r2SCAN meta-GGA run on SrCeO₃ (P3m1, no. 156), -3% biaxial strain in the (0001) plane finished: volume = 14.9 Å³/atom